Calculated properties

- Sc4AuAg2Cd (space group R-3m), +3% uniaxial strain along [0001]: DFT (r2SCAN) mean transverse strain -0.720 %
- anti-CdI2-type dititanium oxide, uniaxial [0001] strain of +1%: DFT (r2SCAN) mean transverse strain -0.253 %
- Ru8Ta (space group I4/mmm, tetragonal), uniaxial [001] strain of +0.5%: DFT (r2SCAN) mean transverse strain -0.165 %
- In2Mg (space group I4/mmm, tetragonal), uniaxial [110] strain of +1.5%: DFT-PBEsol mean transverse strain -0.743 %
- Ni5Pt2Co (space group I4/mmm, tetragonal), uniaxial [001] strain of +1.5%: DFT-PBEsol mean transverse strain -0.542 %
- delta-tungsten carbide, uniaxial [1-100] strain of +1.2%: DFT (r2SCAN) mean transverse strain -0.251 %
- wurtzite indium(III) arsenide, uniaxial [0001] strain of +2%: DFT (r2SCAN) mean transverse strain -0.387 %
- Au3AlO6 (space group C2/m, monoclinic), uniaxial [010] strain of +1%: hybrid DFT (HSE06) mean transverse strain -0.392 %
- PtHfS3Te (space group P3m1, trigonal), uniaxial [0001] strain of +1.5%: r2SCAN+rVV10 mean transverse strain -0.110 %
- Sn3TiS7Te (space group P3m1, trigonal), uniaxial [11-20] strain of +2.4%: r2SCAN+rVV10 mean transverse strain -0.675 %
- BiTh (space group R-3m, rhombohedral), uniaxial [0001] strain of -1%: DFT-PBEsol mean transverse strain 0.498 %
- U4Te3O4 (space group I4/mmm, tetragonal), uniaxial [001] strain of +1.5%: DFT-PBEsol mean transverse strain -0.423 %
- ruthenium monoboride (space group P-6m2, hexagonal), uniaxial [11-20] strain of -0.8%: DFT (r2SCAN) mean transverse strain 0.180 %
- Ni2Mo2W (space group I4mm, tetragonal), uniaxial [001] strain of -1.6%: DFT (r2SCAN) mean transverse strain 0.448 %
- Al3Pt2 (space group P-3m1, trigonal), uniaxial [0001] strain of -1.2%: DFT (r2SCAN) mean transverse strain 0.321 %
- EuFCl (space group P4/nmm, tetragonal), uniaxial [001] strain of -1%: DFT-PBEsol mean transverse strain 0.358 %
- TlSe-type In0.5Ga0.5Se (space group I4/mcm, tetragonal), uniaxial [110] strain of +1.6%: DFT (r2SCAN) mean transverse strain -0.390 %
- InCu2Y2 (space group P4/mbm, tetragonal), uniaxial [110] strain of +2.4%: DFT (r2SCAN) mean transverse strain -0.778 %
- MoW4Nb3 (space group P4/mmm, tetragonal), uniaxial [110] strain of -3%: DFT (r2SCAN) mean transverse strain 1.103 %
- AlGa4Fe (space group I4/mcm, tetragonal), uniaxial [110] strain of +1%: DFT-PBEsol mean transverse strain -0.246 %
- 1T-silicon ditelluride, uniaxial [11-20] strain of -3%: r2SCAN+D3(BJ) mean transverse strain 1.029 %
- Sn3V2S6Se4 (space group P3m1, trigonal), uniaxial [11-20] strain of +1%: r2SCAN+D3(BJ) mean transverse strain -0.393 %
- AlZn3La (space group I4mm, tetragonal), uniaxial [110] strain of -0.8%: DFT (r2SCAN) mean transverse strain 0.225 %
- Ni3Sn (space group P63/mmc), -2% uniaxial strain along [0001]: DFT (r2SCAN) mean transverse strain 0.612 %
- V3Pd2Pt (space group P4/mmm), +0.8% uniaxial strain along [110]: DFT (r2SCAN) mean transverse strain -0.300 %
- ordered Hf0.5Ti0.5Ag5 (space group I4/mmm, tetragonal), uniaxial [001] strain of +1%: DFT (r2SCAN) mean transverse strain -0.425 %
- W3NbSe5Te3 (space group P3m1, trigonal), uniaxial [0001] strain of -3%: r2SCAN+rVV10 mean transverse strain 0.219 %
- zircon-type ScVO4 (space group I41/amd), -2.4% uniaxial strain along [001]: hybrid DFT (HSE06) mean transverse strain 0.770 %
- Ga5In2PSb6 (space group R3m, rhombohedral), uniaxial [0001] strain of +1.2%: DFT (r2SCAN) mean transverse strain -0.246 %
- Pb3Ti5 (space group P6_3/mcm, hexagonal), uniaxial [0001] strain of +2.4%: DFT (r2SCAN) mean transverse strain -0.357 %
- GaInS3 (space group P6_1, hexagonal), uniaxial [0001] strain of -3%: hybrid DFT (HSE06) mean transverse strain 0.907 %
- Zr3O (space group R-3c, rhombohedral), uniaxial [11-20] strain of +1.5%: DFT (r2SCAN) mean transverse strain -0.478 %